Simulation summary

formula  symmetry  case  theory  remark  result
*SiH3N(C(CH3)(NCH3))(CH3) → *Me-amd + *SiH3 over Cu(111)  -  Me-amd: N,N'-dimethylacetamidinate  rev-vdW-DF2  not checked against measurements  reaction energy (each species adsorbed separately) -0.13 eV
clean a-InGaZnO4 slab  -  -  r²SCAN ΔSCF on r²SCAN+rVV10 geometries  its lab check passed, but had no case like this; one small patch, and a learned potential made the glass; its calibration, in a metal, may not carry over  core-level In 3d5/2 binding energy (interior line, about 5 Å deep, from the vacuum level, calibrated to one measured line) 450.38 eV; core-level Ga 2p3/2 binding energy (interior line, about 5 Å deep, from the vacuum level, calibrated to one measured line) 1123.01 eV; core-level Zn 2p3/2 binding energy (interior line, about 5 Å deep, from the vacuum level, calibrated to one measured line) 1027.16 eV
OH/H-terminated Si(100)-(2×1), one OH and one H per dimer, with the OH groups all on one side of the row  -  etch step (*Si)2(*SiH)Si(OH) + HCl(g) → (*Si)2SiCl(OH) + *SiH2 (HCl breaking the Si-Si dimer bond), 1.18 nm² slab cell  r²SCAN+rVV10  this method missed its lab check on barriers  activation barrier (from the adsorbed state) 1.00 eV; transition-state energy (relative to the separated reactants) 0.48 eV; reverse barrier 1.45 eV
gaseous Mg(OEt)2  -  name: diethoxomagnesium  binary-encounter-Bethe (BEB) theory on Hartree-Fock orbitals with an ωB97M-V threshold  not checked against measurements  total electron-impact ionization cross section at 10 eV 0.139 Å²; total electron-impact ionization cross section at 12 eV 0.785 Å²; total electron-impact ionization cross section at 15 eV 2.21 Å²; total electron-impact ionization cross section at 20 eV 5.74 Å²; total electron-impact ionization cross section at 30 eV 11.1 Å²; total electron-impact ionization cross section at 50 eV 15.7 Å²
fluorite-type CoSi2  -  In replacing Co  DFT (r2SCAN)  not checked against measurements  relaxation volume 18.8 Å³; slope of the formation energy with tensile biaxial strain in the (001) plane -184 meV/%; slope of the formation energy with tensile strain under uniaxial stress along [100] -58 meV/%
O in place of one Al atom in the top plane of the Al/Co-terminated CoAl(110) surface  -  O relaxes off the site  BEEF-vdW on rescaled rev-vdW-DF2 geometries  the same calculation in rev-vdW-DF2 missed its lab check on pure metals; metastable, as the impurity lies lower away from the site  substitution energy (O taken from gaseous H2O minus H2, Al returned to solid Al) 2.46 eV; segregation energy (from the like site 4.1 Å deep, negative if this site is favored) -2.13 eV
bare Ru(0001)  -  tetrakis(dimethylamido)hafnium adsorbed on a full inhibitor layer of diethyl sulfide (bound by Et2S → C2H5S* + C2H5*; 2.5 per nm²), less one molecule per cell,, 1.57 nm² cell, gas at 10 Pa  transition-state theory on rev-vdW-DF2//r²SCAN+rVV10  not checked against measurements; with estimated vibrations  log10 of the equilibrium fractional coverage by the intact molecule, ignoring reactions (250 °C) -6.3
alpha-AlF3  R-3c  Cl on F's site  r²SCAN with HSE06 band edges  -  lowest stable charge 0.00 e
amorphous SiO2 with 4.1 F atoms/nm²  -  surface O atom (bonded to 2 Si, and to Al of the adsorbate; 0.9 Å below the adsorbate-free surface's top heavy atom) beside reacted AlMe2Cl (split into CH3AlCl (on O) and CH3 (on Si)), at a coverage of 0.69/nm²  r²SCAN on r²SCAN+rVV10 geometries  one small patch, and a learned potential made the glass; the surface is metastable, as it has a lower form; other products may be lower  Bader charge of O (ground state) -1.66 e; Bader charge of O (with the core hole, counting its charge) -0.95 e
Pt ad-cluster of 4 atoms on Pt(111)  -  lowest-energy 3D or upright configuration  r²SCAN+rVV10  the program warned about an electronic state  shortest Pt-Pt distance within the cluster 2.54 Å; shortest distance to a surface Pt atom 2.59 Å; net Bader charge on the cluster -0.02 e; net Hirshfeld spin moment on the cluster 1.5 μB; adhesion energy against the free cluster frozen in this shape (positive if bound) 9.44 eV
gas-phase dissociation Mo(PMe3) → Mo + PMe3  -  -  CCSD(T)//ωB97X-D3(BJ)  not checked against measurements; a ground state's spin is unsure  bond dissociation energy at 0 K 0.43 eV
SiGe (F-43m) with Al on 1.56% of the Ge sites (3.7×10²⁰ cm⁻³)  -  ordered alloy, periodic array of neutral dopants, at the undoped r2SCAN lattice, no spin-orbit coupling  TASK on r²SCAN geometries  not checked against measurements  Fermi level below the valence band edge 0.208 eV; Fermi level below the conduction band edge 1.272 eV